Simulation summary

ωB97M-V//r²SCAN+rVV10 run on methylated amorphous SiO2 as a model for SiOCH, with 2.8 Si–CH3 nm⁻² and 1.4 OH nm⁻², reaction O-H* + Si2H6 → O-SiH2(SiH3)* + H2, in-plane cell area 1.45 nm² (remark: r2SCAN+rVV10 missed its lab check on barriers; one patch of a glass that a learned potential made; the slab may have a lower form) finished: activation energy Ea referenced to the adsorbed state = 1.75 eV, energy of the transition state with respect to the separated reactants = 1.27 eV
HSE06-D3(BJ)//r²SCAN+rVV10 with a ωB97M-V cluster correction run on (001)-oriented Si with an otherwise Cl-saturated 2×1 surface reconstruction, reaction SiH3Cl(g) → SiH3* + Cl* (dissociative adsorption) at the two atoms of one dimer (bare Si and bare Si), A_cell = 2.36 nm² (remark: r2SCAN+rVV10 missed its lab check on barriers) finished: forward barrier from the adsorbed state = 0.33 eV, barrier height measured from the separated reactants = -0.48 eV, barrier ΔE‡ to the back reaction = 1.97 eV
r²SCAN+rVV10 run on chlorine-terminated m-HfO2(-111) with a Cl surface density of 9.2 nm⁻², ligand transfer Cl* + CH3COOH → CH3COO* + HCl, which hands CH3COO to a top Hf atom (originally bonded to 4 O and 3 Cl), 1.31 nm² slab cell (remark: this method missed its lab check on barriers; includes the strain of a crowded layer) finished: activation energy Ea, referenced to the adsorbed state = 1.30 eV, ETS − E_separated reactants = 0.63 eV, Ea,overall (largest rise from any state to a later one, incl. desorption) = 1.30 eV
RPBE//r²SCAN+rVV10 run on bare NiAl(110), reaction HfCl4 → HfCl3* + Cl*, 0.92 nm² cell (remark: r2SCAN+rVV10 missed its lab check on barriers) finished: activation energy Ea referenced to the adsorbed state = 0.29 eV, energy of the transition state with respect to the separated reactants = 0.38 eV
r²SCAN+rVV10 run on β-Si3N4(0001) bearing 6.0 NH2 groups and 6.0 NH groups per nm², reaction N-Hf(NEtMe)3* + NH3 → N-Hf(NH2)(NEtMe)2* + HNEtMe (co-reactant's ligand exchange; following N-H* + Hf(NEtMe)4 → N-Hf(NEtMe)3* + HNEtMe; the grafted Hf is bonded to one NH and one NH2 of the surface), in-plane supercell area 1.50 nm² (remark: this method missed its lab check on barriers) finished: Ea (relative to the adsorbed state) = 0.97 eV, ETS − E(separated reactants) = 0.26 eV, reverse reaction barrier relative to the adsorbed product state = 0.30 eV
RPBE//r²SCAN+rVV10 run on otherwise H-covered Si(001)-2×1, reaction SnH3* + H* → SnH2* + H2(g) (elimination from an adsorbed fragment; the group's H leaves with the other site's H) at neighbouring atoms of two dimers in one row (Ge-SnH3 and Ge-H), 2.36 nm² cell (remark: not checked against measurements; a spin crossing wasn't calculated) finished: activation energy Ea = 1.56 eV, Ea,overall incl. desorption (largest energy increase from any state to a later one) = 1.56 eV
rev-vdW-DF2//r²SCAN+rVV10 run on 6-coordinate surface site on α-AlF3(01-12), ligand transfer F* + BCl3 → Cl* + BFCl2, which hands Cl to a top Al atom (originally bonded to 6 F; already with 2 Cl in place of as many F), 1.92 nm² slab cell (remark: r2SCAN+rVV10 missed its lab check on barriers; a higher saddle may lie on the way; the barrier may be largely the molecule's release from another site) finished: activation energy Ea, referenced to the adsorbed state = 2.56 eV, ETS − E_separated reactants = 1.72 eV, activation energy of the reverse reaction, measured from the adsorbed products = 0.14 eV
rev-vdW-DF2//r²SCAN+rVV10 run on hydroxylated monoclinic ZrO2(-111), with 4.5 bridging OH per nm², reaction O-H* + Hf(NMe2)4 → O-Hf(NMe2)3* + HNMe2 (first ligand exchange), 1.33 nm² cell (remark: r2SCAN+rVV10 missed its lab check on barriers) finished: Ea (relative to the adsorbed state) = 0.27 eV, ETS − E(separated reactants) = -2.08 eV, reverse reaction barrier relative to the adsorbed product state = 0.71 eV, Ea,overall incl. desorption (largest energy increase from any state to a later one) = 0.47 eV
rev-vdW-DF2//r²SCAN+rVV10 run on hydroxylated α-Al2O3(0001), with 15.3 bridging OH per nm², reaction O-H* + WF6 → O-WF5* + HF (first ligand exchange), 1.37 nm² cell (remark: r2SCAN+rVV10 missed its lab check on barriers) finished: activation energy from an intermediate = 0.43 eV, ETS − E(separated reactants) = -0.50 eV, reverse barrier relative to an intermediate state = 0.68 eV, Ea,overall incl. desorption (largest energy increase from any state to a later one) = 0.74 eV